Calculated properties

Within r²SCAN+rVV10, AuAlTe2 (P42/m) is found to have a DOS-weighted average of E − E_VBM over occupied Te 5p states of -2.12 eV.
Within r²SCAN shifted to the HSE06 gap, KSm(SO4)2 (P-1) is found to have a n∞ of 1.64, an electronic dielectric constant of 2.68, a refractive index at 589 nm of 1.65, an optical birefringence (λ → ∞) of 0.023, a Δn(589 nm) of 0.024 and an Abbe number Vd of 75.